Compound & Space group & Case & Method & Remark & Substitution energy [eV] \\
\hline
Ag2TeI6 & - & Sb(Te) in a sheet, 1-in-4 replacement & DFT (r2SCAN) & - & -0.44 \\
PbCdSn2Te4 & P2/m & Sb(Pb), 1-in-4 replacement & PET-MAD-S 1.6 (machine-learned potential) & - & 0.93 \\
ordered Hg0.25Zn0.75Te & Pmn21 & S(Te) (site 1 of 3), 1-in-16 replacement & DFT (PBEsol) & - & -0.37 \\
Rb2KTlBr4 & P2/m & Cl(Br) (next to 2 K, 3 Rb and 1 Tl), 1-in-16 replacement & optB88-vdW & doubtful: it includes the strain energy of another functional's geometry & -0.27 \\
WTi2C2Si & P3m1 & Mn substituting for Ti (site 3 of 4), 1 in 16 & DFT (r2SCAN) & doubtful: the cells may differ in a second way, such as a distortion that only some of them made, so their differences needn't come from the stated change & 1.81 \\
CaCu2O3 & Pmmn & Sr substituting for Ca, 1 in 8 & DFT (r2SCAN) & - & 0.34 \\
PtPdAgGa & P4mm & Pb(Ga), 1-in-8 replacement & DFT (PBEsol) & - & 2.49 \\
MgZrIn6 & P4/mmm & Cu substituting for Mg, 1 in 4 & DFT (PBEsol) & - & 0.95 \\
BaCaFe2O6 & P4/mmm & Cd(Ca), 1-in-4 replacement & WC & doubtful: it includes the strain energy of another functional's geometry & 5.13 \\
La3Co2Ge4 & C2/m & As(Ge) (3-fold site), 1-in-12 replacement & DFT (PBEsol) & - & -0.69 \\
Nb3Au & P4/mmm & Cd(Au), 1-in-8 replacement & r2SCAN+SOC & doubtful: it includes the strain energy of another functional's geometry & 0.84 \\
MgCu2O3 & Pmmn & As substituting for O (4-fold site), 1 in 24 & DFT (r2SCAN) & - & 5.77 \\
Sr2OTe & Cmcm & Sb substituting for Te, 1 in 8 & DFT (PBEsol) & - & 2.12 \\
L21 ScCu2Ga & - & W(Sc), 1-in-8 replacement & DFT (r2SCAN) & - & 2.76 \\
Zr4ZnGa & I422 & Sn substituting for Ga, 1 in 4 & OFR2 & doubtful: it includes the strain energy of another functional's geometry & 0.18 \\
W3MoS3Te5 & P1 & P(S) (site 3 of 3), 1-in-6 replacement & hybrid DFT (HSE06) & doubtful: it includes the strain energy of another functional's geometry & 1.35 \\